Mo2TiHfO10 (P-1) / r²SCAN / average electron effective mass: 1.17 m_0
Zn3HgS4 (R3m) / GGA-PBEsol / compression modulus: 72 GPa
Cu4SrGe3 (P4/mmm) / MACE-MPA-0 (machine-learned potential) (remark: without LO-TO splitting) / highest-frequency Γ mode without LO–TO splitting: 197 cm⁻¹
Pt7Co (Fm-3m), moments aligned ferromagnetically / TM (remark: doubtful) / net spin moment: 0.5 μ_B/atom
ZnCd2Mg3Se6 (P-4m2) / BEEF-vdW / average electron effective mass: 0.15 m_0
In2HfBr5I (I4mm) / rev-vdW-DF2 / average electron effective mass: 1.08 m_0
TaCoPt2Al4 (P4/mmm) / LDA / net spin moment: 0.0 μ_B/atom
ReUB3 (P63/mmc), uniaxial [11-20] strain of +2.4%, laterally clamped / r²SCAN / electronic DOS in a window of about ±0.2 eV centered on the Fermi energy: 0.713 states/eV per atom / strain energy E_s: 11.26 meV/atom / axial stress under uniaxial loading (tensile positive): 12.68 GPa
CmPt2 (Fd-3m), +1% uniaxial strain along [111], other dimensions held / rVV10 / electronic DOS in a window of about ±0.2 eV centered on the Fermi energy: 0.485 states/eV per atom / spin polarisation near the Fermi level: 0.31 % / maximum local spin moment: 6.719 μ_B
C12H4F4At2O2 (P-1) / PET-MAD-S 1.6+D3(BJ) (machine-learned potential) / Voigt–Reuss–Hill shear modulus: 4.41 GPa / E_Hill: 11.85 GPa / Poisson's ratio (Voigt–Reuss–Hill average): 0.343
Ir6Mn3CrNb2 (C2/m) / GGA-PBEsol (remark: doubtful) / enthalpy of formation: -0.4 eV atom⁻¹
BiAu3Te4 (I4/mmm) / PET-MAD-S 1.6 (machine-learned potential) / lowest zone-center optical phonon frequency (negative if imaginary): -29.31 cm⁻¹